Simulation summary

Cs2SrPb2Se2S2 [C2/m] was studied in PBEsol, where its heat of formation equals -1.1 eV/atom.